Simulation summary

compound & space group & theory & remark & energy of mixing from MgZnCd2Te4 and MgZnCd2Se4 in the Cm structure [meV/atom] \\
\hline
MgZnCd2Te3Se & Cm & HSE06 & doubtful: it includes the strain energy of another functional's geometry & 12.13 \\